Q: What does r2SCAN+rVV10 give for Pd3Pb2Sb in Cmc21?
A: The shear modulus is 26 GPa and the modulus of elasticity is 71 GPa.

Task: estimate the r2SCAN+rVV10 result for SrMg5Sb4 in P-3m1.
Answer: shear modulus 22 GPa and modulus of elasticity 58 GPa

Task: estimate the r2SCAN meta-GGA result for Sm6OsO12 in R-3.
Answer: shear modulus 65 GPa and modulus of elasticity 170 GPa

Task: estimate the r2SCAN meta-GGA result for Sc3MgIn4 in I4/mmm.
Answer: shear modulus 43 GPa and modulus of elasticity 107 GPa

Task: estimate the r2SCAN meta-GGA result for Mg2GaAsN4 in Pmn21.
Answer: shear modulus 83 GPa and modulus of elasticity 212 GPa

Q: What does r2SCAN meta-GGA give for Y5ZrN6 in C2/m?
A: The shear modulus is 137.3 GPa and the modulus of elasticity is 330 GPa.

Q: What does r2SCAN meta-GGA give for TiV3N4 in Pm-3m?
A: The shear modulus is 160 GPa and the modulus of elasticity is 404 GPa.

Q: What does r2SCAN meta-GGA give for L12 TiCo3 in Pm-3m?
A: The shear modulus is 65 GPa and the modulus of elasticity is 177 GPa.

Task: estimate the r2SCAN meta-GGA result for orthorhombic LaTaO4.
Answer: shear modulus 72 GPa and modulus of elasticity 184 GPa

Q: What does r2SCAN meta-GGA give for TlHo5Te4 in I4/m?
A: The shear modulus is 36 GPa and the modulus of elasticity is 90 GPa.

Q: What does r2SCAN meta-GGA give for CaMg5P4 in P-3m1?
A: The shear modulus is 37 GPa and the modulus of elasticity is 92 GPa.

Task: estimate the r2SCAN meta-GGA result for Mg2GaCr3S8 in R-3m.
Answer: shear modulus 36 GPa and modulus of elasticity 96 GPa

Q: What does r2SCAN meta-GGA give for Sc2Sn5 in Pmmn?
A: The shear modulus is 39 GPa and the modulus of elasticity is 99 GPa.

Q: What does r2SCAN+rVV10 give for palmierite-type Sr3V2O8?
A: The shear modulus is 42 GPa and the modulus of elasticity is 110 GPa.

Q: What does r2SCAN meta-GGA give for Sr7ZrN6 in Pbcn?
A: The shear modulus is 28 GPa and the modulus of elasticity is 70 GPa.

Q: What does DFT (PBEsol) give for La4ThSb5 in I4/m?
A: The shear modulus is 34 GPa and the modulus of elasticity is 86 GPa.

Q: What does r2SCAN meta-GGA give for K4ThO4 in C2/m?
A: The shear modulus is 17 GPa and the modulus of elasticity is 43 GPa.

Task: estimate the r2SCAN+rVV10 result for InSbS3 in Pnma.
Answer: shear modulus 19 GPa and modulus of elasticity 49 GPa

Q: What does r2SCAN meta-GGA give for antiperovskite Mn3CuN?
A: The shear modulus is 99 GPa and the modulus of elasticity is 237 GPa.

Q: What does r2SCAN+U give for BiCu3Co4O12 in Im-3?
A: The shear modulus is 131 GPa and the modulus of elasticity is 332 GPa.

Q: What does r2SCAN meta-GGA give for Tb3ThN4 in Cmmm?
A: The shear modulus is 114 GPa and the modulus of elasticity is 280 GPa.

Q: What does r2SCAN+U give for Li3Ti2V3O10 in P1?
A: The shear modulus is 64 GPa and the modulus of elasticity is 158 GPa.

Q: What does r2SCAN meta-GGA give for ZrTi2SnN in Cmcm?
A: The shear modulus is 68 GPa and the modulus of elasticity is 176 GPa.

Q: What does r2SCAN meta-GGA give for MgTeO3 in R-3?
A: The shear modulus is 19 GPa and the modulus of elasticity is 50 GPa.